{"formula": "HfTi2Ni2Pd2As4", "sg": "Pm", "xc": "r2SCAN", "minimum nickel–arsenic bond distance d_min [angstrom]": 2.32, "minimum palladium–arsenic bond distance d_min [angstrom]": 2.47, "minimum titanium–arsenic bond distance d_min [angstrom]": 2.56, "minimum hafnium–arsenic bond distance d_min [angstrom]": 2.69}
{"formula": "Rb2WOCl5", "sg": "I4mm", "xc": "r2SCAN+U+rVV10", "antiferromagnetic ordering temperature [K]": 6.3, "mean-field critical temperature [K]": 15, "Weiss temperature [K]": -15, "bandwidth of the spin-wave dispersion [meV]": 7.9, "maximum magnon velocity v_max [km/s]": 5.9}
{"formula": "La2MgAu4Al3", "sg": "P-4m2", "xc": "r2SCAN", "ħω_p (intraband, unscreened) [eV]": 4.06, "smallest principal value of unscreened ħω_p [eV]": 2.68, "lowest plasmon energy [eV]": 11.47, "Q_LSP (−ε′/ε″) at 633 nm": 0.38, "solar absorptance of an opaque sample [%]": 37, "visible transmittance T_vis at a film thickness of 10 nm [%]": 33}
{"formula": "C7H8BNO2", "sg": "P2_12_12_1", "xc": "r2SCAN+rVV10", "size of the N NMR quadrupolar coupling CQ [MHz]": 2.18, "highest N NQR frequency [MHz]": 1.65}